substitutional La replacing Hf at the monoclinic HfO2 (-111) twin boundary (most stable site, charge -1, one solute atom per 1.32 nm²) was studied in r²SCAN (remark: no finite-size charge correction; the two grains differ in potential), where its minimum La-O distance from the solute equals 2.34 Å, its La solute charge from Bader analysis equals 2.14 e and its La solute Voronoi volume equals 12.9 Å3.